diamond(111), with one H on each top C atom, after adsorbing 1.1 O per nm², 0.88 nm² surface cell
functional: r2SCAN+rVV10
remark: from a provisional projection
avg. ICOHP (C–C back bonds, intact), before modification, surface C binding 1 added O: -10.78 eV
bond-averaged ICOHP for intact back bonds from surface C with 1 added O to neighboring C, after modification: -10.71 eV